crystal & symmetry & method & magnetic moment [Bohr magnetons per atom] \\
\hline
cubic AgAt & No. 216 & r2SCAN+rVV10 & 0.00 \\